First-principles data

Compound, Space group, Case, Functional, Mean radial displacement of the defect's first coordination shell (positive outward) [Å], Maximum host-atom displacement Δr_max [Å]
AlGa6InN8, F-43m, "V_N⁰ center (next to 1 Al and 3 Ga), 32-atom supercell", r2SCAN meta-GGA, 0.003, 0.155
AgAl2Au2La, P-3m1, "Au_Al⁰ center, 24-atom supercell", r2SCAN meta-GGA, 0.055, 0.164